Calculated properties

half-Heusler YNiBi [F$\bar{4}$3m], biaxially strained by +1% in the (001) plane | GW (G₀W₀@PBE) | theoretical smallest direct gap: 0.634 eV